At the LC-ωPBE-D3(BJ)/SMD//B3LYP-D4 level, Si–O bond cleavage in SiF3-OSiH3 (a cluster model of SiO2) by OH⁻ in aqueous solution (2 extra explicit H2O, [etchant] = 1 M, associative pathway) (remark: this method missed its lab check) shows a Gibbs energy barrier at 25 °C (largest rise from the reactants or any minimum reached first) of 67.2 kJ/mol and a log10 of the Eyring rate per bond in s⁻¹ (25 °C, 1 mol/L of etchant) of 1.0.
According to r2SCAN-D4/SMD//B3LYP-D4, the cleavage of the Ti–O bond of the titanium silicate cluster model TiF3-OSi(OH)3 by HF2⁻ in water (microsolvated by 3 extra waters, 1 mol/L etchant, metal binds the entering ligand first) (remark: this method missed its lab check; the metal has fewer neighbors than in many solids, so may react far more easily than its film; the metal may hold too few waters; ωB97M-V's barriers on metals are below measured ones; forms with a further bridge, which can be much lower, were left out) has a Gibbs energy barrier at 25 °C (largest rise from the reactants or any minimum reached first) of 32.5 kJ/mol and a log10 of the Eyring rate per bond in s⁻¹ (25 °C, 1 mol/L of etchant) of 7.1.